Calculated properties

formula & system & method & remark & result \\
\hline
low-density a-InGaZnO$_{4}$ (ρ = 5.24 g/cm³) & O atom (bonded to 1 In, 1 Ga and 2 Zn at 1.96 to 2.19 Å), undefected host, quenched structure no. 6 & LAK on r²SCAN geometries & such values missed their lab check; a learned potential made the glass & quadrupole coupling C_Q of ¹⁷O -1.69 MHz \\
a-SiO$_{2}$ (4.1 OH/nm²) & band of the antisymmetric Si-O stretch of O bonded to two Si (one mode per cell) at the reacting site after the step O-H* + SiMe3Cl → O-SiMe2Cl* + CH4, in-plane cell area of 1.5 nm² & r²SCAN+rVV10 & not checked against measurements; one small patch, and a learned potential made the glass; the product may have lower forms & infrared intensity (per cell, field normal to the surface) 220 km/mol \\